First-principles data

magnetite (Fe3O4) in Fd-3m was studied in optPBE-vdW, where its density of states within about 0.4 eV of the Fermi level equals 1.187 states/eV per atom, its spin polarisation near the Fermi level equals -23.11 % and its largest spin moment on one atom equals 3.685 μB. When Fe3O4 (Fd-3m) is measured, the ordered moment is 4 μB (powder, for Fe, 298 K, A (tetrahedral) site, room temperature uncertain).
Within HSE06, trigonal La5Sn6Zn6Zr in P31m (close pair) is found to have a density of states within about 0.4 eV of the Fermi level of 0.289 states/eV per atom.
Within PET-OMat-S+D3(BJ) (machine-learned potential), Ge incorporated on the B sublattice (site 1 of 2) in monoclinic AlAs5B2Ga2 in Cm (1 in 12) is found to have a substitution energy of -0.07 eV.
Within HSE06, neutral Pt on the W site (next to 8 Pt and 4 W) in orthorhombic PtW in Amm2 (36-atom cell) is found to have a density of states within about 0.4 eV of the Fermi level of 0.489 states/eV per atom.
monoclinic ordered PbSnSe0.5S1.5 in Cm was studied in PET-OMat-S (machine-learned potential), where its volume equals 26.8 Å³/atom.
The (010) face of orthorhombic CrIr5 in Cmmm (22.7 Å film) was studied in r2SCAN (remark: doubtful), where its work function equals 5.29 eV.
Within r2SCAN, the (010) face of orthorhombic Mo2Nb3Ru in Cmmm (13.5 Å film) is found to have a mean distance to the nearest neighbour of 2.700 Å, a distance between the film's outermost nuclei of 11.22 Å and a shortest distance between two atoms of 2.618 Å.
The (110) face of tetragonal Fe2ScV in P4/mmm (6.2 Å film) was studied in WC (remark: doubtful), where its density of states within about 0.2 eV of the Fermi level equals 1.238 states/eV per atom, its spin polarisation near the Fermi level equals -45.29 % and its largest spin moment on one atom equals 1.801 μB.
Within EAM (force field), the (100) face of tetragonal PdTa in P4/nmm (8.2 Å film) is found to have a surface energy of 2.01 J/m2.
Within r2SCAN, orthorhombic C2InZnZr4 in Amm2 is found to have a lattice constant a of 14.73 Å, a lattice constant b of 3.338 Å, a lattice constant c of 5.784 Å, a density of 6.647 g/cm³, a mean distance to the nearest neighbour of 2.498 Å and a mean distance from In to its 12 nearest neighbours of 3.260 Å.
K incorporated on the Ba sublattice in cubic AsBaCu in P213 (1 in 16) was studied in MACE-MPA-0 (machine-learned potential), where its substitution energy equals 0.85 eV.
Within HSE06, CoPt4 in I4/m is found to have a density of states within about 0.2 eV of the Fermi level of 0.425 states/eV per atom, a spin polarisation near the Fermi level of -39.06 % and a largest spin moment on one atom of 2.467 μB.
Zn incorporated on the Ga sublattice (site 3 of 4) in rhombohedral ordered Ga0.8Al0.2P0.2Sb0.8 in R3m (1 in 12) was studied in LDA, where its density of states within about 0.4 eV of the Fermi level equals 0.146 states/eV per atom.
Within r2SCAN, the (100) face of tetragonal Sb2SrZn in I4/mmm (4.4 Å film) is found to have a mean distance to the nearest neighbour of 2.872 Å, a distance between the film's outermost nuclei of 7.492 Å and a shortest distance between two atoms of 2.626 Å.
triclinic BrCrTe in P-1 was studied in rVV10, where its magnetic moment equals 1.00 μB/atom.
tetragonal ordered CuS0.5Te0.5 in I-42d was studied in r2SCAN, where its density of states within about 0.4 eV of the Fermi level equals 0.668 states/eV per atom.
rhombohedral As2Au3KNa2 in R-3m was studied in HSE06, where its hole mass (harmonic mean over directions) equals 0.232 m_e.
I incorporated on the S sublattice (site 2 of 3) in monoclinic As2S5 in C2/c (1 in 20) was studied in GW (G₀W₀@r2SCAN), where its calculated widest gap near the Fermi level equals 1.208 eV and its calculated gap between filled and empty levels equals 0.727 eV. Experiment gives undoped As2S5 (amorphous) an optical gap of 2.2 eV (optical absorption edge).
Within Stillinger-Weber (force field), the (100) surface of CdZnSe2 in Pmn21 (8.2 Å film) is found to have a surface energy of 0.83 J/m2.
Within PET-MAD-S 1.6 (machine-learned potential), the (110) surface of NbPdGa in I4mm (8.2 Å film) is found to have a surface energy of 1.89 J/m2.
Within HSEsol, In2Se in P21/m is found to have a density of states within about 0.4 eV of the Fermi level of 0.216 states/eV per atom.
The (110) face of cubic GeInNi in F-43m (6.3 Å film) was studied in HSE06, where its calculated band gap equals 0.00 eV.
Within r2SCAN+D3(BJ), the neutral Mo vacancy in tetragonal MoSi in P4/nmm (32-atom cell, Mo-rich) is found to have a formation energy of 3.73 eV.
The (110) surface of LiCaCoH6 in F-43m (9.4 Å film) was studied in PBEsol, where its electron affinity equals 2.99 eV.
Within r2SCAN+SOC, SrCa2Ga2 in I4/mmm (remark: doubtful: it includes the strain energy of another functional's geometry) is found to have a formation energy of -0.34 eV/atom.
Within r2SCAN, the (0001) face of rhombohedral CoCu in R-3m (16.4 Å film) is found to have a magnetic moment of 0.89 μB/atom.
Within HSEsol+SOC, the (010) face of monoclinic ordered Ga0.8Al0.2P0.6Sb0.4 in Cm (6.1 Å film) is found to have an ionization potential of 5.50 eV.
Within r2SCAN, a neutral Cl vacancy in Li3ClI2 in Imm2 (30-atom cell, from the pure elements) is found to have a formation energy of 4.98 eV.
The neutral Sb vacancy (site 4 of 4) in orthorhombic ordered In0.875Al0.125Sb in Amm2 (32-atom cell) was studied in HSE06, where its calculated gap between filled and empty levels equals 0.000 eV.
A neutral Se interstitial in MgCd2Zn2Se5 in R3m (40-atom cell) was studied in r2SCAN, where its calculated widest gap near the Fermi level equals 1.470 eV and its calculated gap between filled and empty levels equals 1.470 eV.
Within MS1, orthorhombic ordered HfSTe0.5Se0.5 in Imm2 is found to have a density of states within about 0.4 eV of the Fermi level of 0.085 states/eV per atom.
The (11-20) face of trigonal Ag3CoCu2 in P3m1 (6.8 Å film) was studied in HSE06, where its magnetic moment equals 0.34 μB/atom.